Computed values

intermetallic TiW$_{7}$ (space group #229) | r2SCAN meta-GGA | lattice constant a 6.326 Å
Au$_{2}$Cd$_{3}$Se$_{12}$Te$_{6}$Zn$_{13}$ (space group #1), far pair | DFT (PBEsol) (remark: doubtful: the reference from which the result counts may be unsound) | interaction energy of the pair (negative for attraction) 0.008 eV
intermetallic Cr$_{5}$Fe$_{3}$ (space group #65) | EV93 | calculated band gap 0.00 eV
intermetallic Au$_{6}$Ag$_{5}$Sn (space group #12) | vdW-DF-C09 (remark: doubtful: it includes the strain energy of another functional's geometry) | formation energy -0.04 eV per atom